| Crystal | Symmetry | Functional | Result |
|---|---|---|---|
| Hg3V2O6 | P-1 | r²SCAN+rVV10 | mass per unit volume 8.05 g/cm^3; E_coh 4.39 eV atom⁻¹ |
| Mo₃Ni₂O₁₂ | Pbcn | r²SCAN+U | mass per unit volume 3.85 g/cm^3; energy relative to competing phases 127 meV per atom |
| Sr₃GeO₅ | P4/ncc | r²SCAN+rVV10 | mass per unit volume 5.09 g/cm^3; E_coh 5.54 eV atom⁻¹ |
| In₂₀Ni₁₁Y₄ | C2/m | r2SCAN meta-GGA | mass per unit volume 8.31 g/cm^3; energy relative to competing phases 11 meV per atom; E_coh 3.66 eV atom⁻¹; total DOS at the Fermi energy 0.38 per eV per atom |
| Fe₃Mn₈H₂₂ | P4̄3m | r2SCAN meta-GGA | mass per unit volume 4.41 g/cm^3; energy relative to competing phases 49 meV per atom; E_coh 2.81 eV atom⁻¹ |
| PdZrP₂ | P4/nmm | r2SCAN meta-GGA | mass per unit volume 6.74 g/cm^3; energy relative to competing phases 135 meV per atom; E_coh 5.04 eV atom⁻¹; total DOS at the Fermi energy 0.61 per eV per atom |
| Sc2GeS | P4/nmm | r2SCAN meta-GGA | mass per unit volume 4.15 g/cm^3; energy relative to competing phases 73 meV per atom; E_coh 5.19 eV atom⁻¹; total DOS at the Fermi energy 0.28 per eV per atom |
| Sn₂Zr₈N₇ | P3̄m1 | r²SCAN+rVV10 | mass per unit volume 7.29 g/cm^3; E_coh 6.88 eV atom⁻¹; total DOS at the Fermi energy 0.342 per eV per atom |
| ZrCe₂O₆ | C2/c | r2SCAN meta-GGA | mass per unit volume 6.70 g/cm^3; E_coh 7.10 eV atom⁻¹ |
| NiCaGe | P4/nmm | r2SCAN meta-GGA | mass per unit volume 4.98 g/cm^3; energy relative to competing phases 22 meV per atom; E_coh 4.10 eV atom⁻¹; total DOS at the Fermi energy 0.69 per eV per atom |
| TaSn₇Zn₈Cu₁₆PTe₇Se₂₄ | Cm | HSEsol | mass per unit volume 5.89 g/cm^3; energy relative to competing phases 54 meV per atom |
| Sc₃AsS₃ | I4₁32 | r2SCAN meta-GGA | mass per unit volume 3.40 g/cm^3; E_coh 5.41 eV atom⁻¹ |
| Pt₂Ru | P3̄m1 | DFT (PBEsol) | mass per unit volume 18.81 g/cm^3; energy relative to competing phases 47 meV per atom; total DOS at the Fermi energy 1.29 per eV per atom |
| LiHf2ZrRu2Ir3Al2Si | Imm2 | r2SCAN meta-GGA | mass per unit volume 12.02 g/cm^3; energy relative to competing phases 73 meV per atom; E_coh 6.41 eV atom⁻¹ |
| Ti₂Mg₃C | P6₃/mmc | r2SCAN meta-GGA | mass per unit volume 2.85 g/cm^3; energy relative to competing phases 3 meV per atom; E_coh 4.06 eV atom⁻¹; total DOS at the Fermi energy 0.39 per eV per atom |
| Fe2SbTe3 | P21 | r2SCAN meta-GGA | mass per unit volume 7.20 g/cm^3; energy relative to competing phases 114 meV per atom; E_coh 3.13 eV atom⁻¹; total DOS at the Fermi energy 0.44 per eV per atom |
| Mg₃₈GeO₄₀ | P2/m | HSE06 hybrid DFT | mass per unit volume 3.67 g/cm^3; energy relative to competing phases 18 meV per atom |
| SnCa₂SrTe₄ | I4/mmm | r2SCAN meta-GGA | mass per unit volume 4.87 g/cm^3; energy relative to competing phases 26 meV per atom; E_coh 3.80 eV atom⁻¹ |
| Tl₂Mo₂Sc₃B₈ | P6̄m2 | r2SCAN meta-GGA | mass per unit volume 7.58 g/cm^3; energy relative to competing phases 163 meV per atom; E_coh 5.70 eV atom⁻¹; total DOS at the Fermi energy 0.36 per eV per atom |
| GaInCaO₄ | P4₁22 | r2SCAN meta-GGA | mass per unit volume 5.43 g/cm^3; energy relative to competing phases 96 meV per atom; E_coh 4.94 eV atom⁻¹ |
| Hf₃Si₄AsTe | Amm2 | r2SCAN meta-GGA | mass per unit volume 8.28 g/cm^3; energy relative to competing phases 5 meV per atom; E_coh 5.47 eV atom⁻¹; total DOS at the Fermi energy 0.19 per eV per atom |
| NbTa₁₅CuAg₁₅O₄₈ | P1 | r²SCANh | mass per unit volume 9.07 g/cm^3 |
| MnK₆Sb₅S₁₂ | C2 | r²SCAN+rVV10 | mass per unit volume 3.13 g/cm^3; energy relative to competing phases 24 meV per atom; E_coh 3.40 eV atom⁻¹ |
| CdMgTe₂ | P3̄m1 | r²SCAN+rVV10 | mass per unit volume 6.02 g/cm^3; energy relative to competing phases 95 meV per atom; E_coh 2.72 eV atom⁻¹ |
| GaBi₂TlLi₈O₁₂ | P2 | r2SCAN meta-GGA | mass per unit volume 6.44 g/cm^3; E_coh 4.01 eV atom⁻¹ |
| 1T-CrSe₂ | - | r²SCAN+rVV10 | mass per unit volume 5.74 g/cm^3; energy relative to competing phases 43 meV per atom; E_coh 3.70 eV atom⁻¹; total DOS at the Fermi energy 0.49 per eV per atom |
| ZnCu₂Ir | P4/nmm | r2SCAN meta-GGA | mass per unit volume 12.58 g/cm^3; energy relative to competing phases 57 meV per atom; E_coh 4.15 eV atom⁻¹; total DOS at the Fermi energy 0.53 per eV per atom |
| Bi₂Al₂Hf₈N₅ | P3̄m1 | r2SCAN meta-GGA | mass per unit volume 11.76 g/cm^3; energy relative to competing phases 66 meV per atom; E_coh 6.31 eV atom⁻¹; total DOS at the Fermi energy 0.38 per eV per atom |
| ZrYCaSb₃ | Imm2 | r2SCAN meta-GGA | mass per unit volume 5.65 g/cm^3; energy relative to competing phases 38 meV per atom; E_coh 4.35 eV atom⁻¹; total DOS at the Fermi energy 0.14 per eV per atom |
| TiHf₇ScN₁₁ | Cm | DFT (PBEsol) | mass per unit volume 10.80 g/cm^3; energy relative to competing phases 39 meV per atom; total DOS at the Fermi energy 0.19 per eV per atom |
| Sn2Ge2ClF7 | C2 | r²SCAN+rVV10 | mass per unit volume 4.32 g/cm^3; E_coh 4.05 eV atom⁻¹ |
| Rh₂BiTe₃ | P3̄m1 | r²SCAN+D4 | mass per unit volume 9.00 g/cm^3; energy relative to competing phases 60 meV per atom; total DOS at the Fermi energy 0.18 per eV per atom |